First-principles data

Task: estimate the DFT (r2SCAN) result for the (100) surface of LiCu2Si (Fm-3m) (terminated by a half-occupied layer of Cu, with LiSi beneath).
Answer: directionally averaged tensile surface stress 1.0 N/m

Task: estimate the hybrid DFT (HSE06) result for the (11-20) surface of Cu3TeS3Cl (R3m) (Cu-terminated, with 2 S beneath, from the bulk band edges).
Answer: electron affinity χ 4.27 eV